formula, symmetry, theory, result
F12K2Rb2SiTi, P-3m1, r²SCAN, volume 14.8 Å3/atom
B5C2, P2_1/c, r²SCAN, heat of formation -0.11 eV per atom